We ran PBEsol on HSE06 geometries on a complex of an interstitial O atom and a substitutional Au impurity in diamond cubic Si (charge 0, spin 1/2, about Cs symmetry, nucleus: Si with 1 O at 1.62 Å, 2 Si at 2.33 Å and 1 Au at 2.42 Å, 3.99 Å from the atom with the most spin) and found that its N↑ − N↓ in the atom's Voronoi cell is 0.014 electrons.
When interstitial Rh in α-Al2O3 (R-3c) (net spin 1 μB at charge 0 and 0 μB at charge -1) is calculated with DFT-HSE06, the ΔQ in the one-dimensional configuration coordinate diagram (0/-1) is 8.75 amu^½ Å and the largest shift in atomic position between the relaxed 0 and -1 charge states is 0.70 Å.
We ran PBEsol + dilute-defect thermodynamics on Al on the Ir site in cubic IrAl (Pm-3m) (remark: not checked against measurements; defects are too plentiful for the dilute model) and found that its low-temperature effective formation energy at exact stoichiometry is 2.99 eV.
When the reaction Zn(py)* + 2 F* → Zn vacancy + ZnF2(py)(g) (py = pyridine) at a top Zn atom (originally bonded to 5 F) on ZnF2(110) (1.65 nm² cell) is calculated with r²SCAN+rVV10 (remark: not checked against measurements), the etch product desorption energy is 4.58 eV.
We ran DFT-PBEsol on the band of the Si-O stretch of OH bonded to Ru and Si (mixed with the motion of the slab's own bonds; bend of CH bonded to two C and Ru; one mode per cell) at the reacting site after the step O-H* + Ru(EtCp)(dmpd) → O-Ru(EtCp)* + Hdmpd (dmpd = 2,4-dimethylpentadienyl) on α-cristobalite SiO2(101) with 4.9 single silanols per nm² (1.6 nm² cell) (remark: such values missed their lab check in r2SCAN+rVV10; the product may have lower forms) and found that its harm. freq. is 834 1/cm.
When atomic O adsorbed on hydroxylated tetragonal SrTiO3(001), SrO-ended, with 3.3 OH that bridge two Sr and 3.3 lattice OH per nm² (θ = 0.83 nm⁻²) is calculated with r²SCAN+rVV10 (remark: not checked against measurements; the real surface's reconstruction is left out; the surface is metastable, as it has a lower form; a bond of the surface opens), the E_slab+ads − E_slab − E_ads,free is -2.62 eV and the binding energy relative to ½ O2 (negative = more stable than ½ O2) is 0.21 eV.
When one triplet O2 molecule in amorphous porous organosilicate (SiCOH) with a 2:3 molar ratio of methyl groups to silicon (Si27C18O45H54 structural model) (at the limiting aperture of a single model cell, centered 3 Å from the closest atom of the undeformed glass, with a nearest contact of 2.84 Å from diffusant O to network H) is calculated with r²SCAN+rVV10 (remark: the glass is a bond-switching model; the search can miss sites where the gas takes an electron or reacts; a lower path may be missing; the top is approximate, as no saddle converged), the hop length is 2.5 Å, the maximum host-atom displacement between the endpoints of the migration step is 0.1 Å, the hopping barrier for that one jump from its shallower minimum, using coarser settings is 0.02 eV and the energy barrier for that single jump from its lower-energy side at coarser settings is 0.02 eV.
We ran DFT-PBEsol on ScPtGa (Pnma) (r2SCAN structure, axes b < a < c) and found that its average carrier speed at the Fermi level is 5.51 ×10⁵ m/s.
We ran LAK on r²SCAN geometries on an In atom (neighbours O at 2.10, 2.15, 2.16, 2.16 and 2.19 Å; nearest metal In at 2.93 Å; 2.15 Å from the defect) at an O vacancy (charge +1; the missing O was bonded to 4 In; nearest metals In at 1.9 Å, In at 2.1 Å, In at 2.4 Å, In at 2.9 Å and In at 3.7 Å) in amorphous indium-zinc oxide (5:1 In:Zn) (remark: a learned potential made the glass; it may ionize in a larger cell; this form is never the stable one in HSE06) and found that its integrated s spin density within the atom's PAW sphere is 0.016 electrons, its p-orbital spin population in the atom's PAW sphere is 0.019 electrons and its d-orbital spin population in the atom's PAW sphere is 0.009 electrons.
When substitutional C on one Si site 4.5 Å below the Si-terminated IrSi(011) surface (indexed with b < a < c) is calculated with RPBE on rescaled rev-vdW-DF2 geometries (remark: the same calculation in rev-vdW-DF2 missed its lab check on pure metals), the substitution energy of C for Si (C referenced to gas-phase CH4 minus 2 H2, Si to solid Si) is 5.35 eV.
We ran ωB97M-V//ωB97X-D3(BJ) on the gas-phase dissociation ZnEt2(SMe2) → ZnEt(SMe2) + C2H5 (remark: not checked against measurements) and found that its bond dissociation energy D_0 is 2.90 eV.
When an unsupported 5-cation-layer ZrO2 (111) slab cleaved from the monoclinic P21/c phase (clean slab) is calculated with r²SCAN+rVV10 (remark: not checked against measurements), the average metal–oxygen bond distance for surface O bonded to 2 cations is 2.01 Å, the average net atomic charge (Bader) of surface oxygen with 2 cation neighbors is -1.26 e, the average metal–oxygen bond distance for surface O bonded to 3 cations is 2.16 Å, the average net atomic charge (Bader) of surface oxygen with 3 cation neighbors is -1.34 e, the average metal–oxygen bond distance for surface O bonded to 4 cations is 2.22 Å and the average net atomic charge (Bader) of surface oxygen with 4 cation neighbors is -1.35 e.
When an O atom (of a hydroxyl; neighbours Zn at 1.99 Å (which has 4 O), Zn at 2.02 Å (4 O), Zn at 2.14 Å (4 O); H at 0.966 Å; 0.97 Å from the defect) at interstitial H (charge -1; as a hydroxyl; nearest metals Zn at 2.5 Å, Zn at 2.5 Å, Zn at 2.5 Å, Ga at 3.2 Å and Ga at 3.2 Å) in amorphous In-Ga-Zn oxide (In:Ga:Zn = 1:2:1) is calculated with DFT-r2SCAN (remark: not checked against measurements; a learned potential made the glass; metals trap two of the electrons, and in HSE06 such forms are almost never as stable as charge +1; includes a lasting rearrangement of the glass; without the cell's charged background, about 0.2 eV higher per unit of positive charge; with the core hole its sign may differ), the initial-state ΔBE(O 1s) vs. the O mean in the defect-free film is 0.87 eV and the change in the atom's initial-state O 1s binding energy on introducing the defect is 1.27 eV.
We ran r²SCAN+rVV10 on a C atom (in C8H10O2Ru; bonded to O and Ru, and to 3 Ru of the surface; one of 2 alike) of the adsorbed product of the step Ru(dmbd)(CO)3 → Ru(dmbd)(CO)2* + CO* (dmbd = 2,3-dimethylbutadiene) on pristine ruthenium (0001) substrate (θ = 0.99 nm⁻²) (remark: the product may have lower forms) and found that its length of the C–O bond is 1.24 Å, its length of the C–Ru bond is 2.01 Å, its minimum C–Ru bond distance to the substrate is 2.14 Å, its longest C–Ru bond length to the surface is 2.39 Å and its z coordinate relative to the highest non-hydrogen atom of the slab without adsorbate is 1.7 Å.
When Ta(CH3O)5/Al3Ta(110) (Al-terminated, Al precoverage 17.2 nm⁻²) (1.86 nm² of surface per periodic cell) is calculated with r²SCAN+rVV10//rev-vdW-DF2 (remark: the same calculation in rev-vdW-DF2 missed its lab check on clean surfaces; an adsorbed state may be short-lived), the change in E_ads with respect to the pristine surface (positive = less strongly bound) is 1.36 eV.
When the aqueous oxidation of the Si-Si bond of Si(SiH3)(NH2)(OH)-SiH3 (a cluster model of silicon with nitrogen) by HO2⁻ (stepwise oxidative pathway, 1 M etchant, 3 added explicit waters) is calculated with LC-ωPBE-D3(BJ)/SMD//B3LYP-D4 (remark: this method missed its lab check), the free energy of the pre-reaction complex with respect to the isolated reactants at 25 °C is -3.5 kJ mol⁻¹, the Gibbs energy of activation Δ‡G for TS1 measured from the isolated reactants (formation of the Si-O bond, 25 °C) is 27.2 kJ mol⁻¹, the G(adduct intermediate) − G(separated reactants) at 25 °C is 9.9 kJ mol⁻¹, the Gibbs free energy change from the separate reactants to transition state 2 (Si–O bond formation, Si–Si and O–O bond rupture, H transfer) at 25 °C is 40.9 kJ mol⁻¹ and the Gibbs free energy of the product complex relative to the separated reactants at 25 °C is -539.3 kJ mol⁻¹.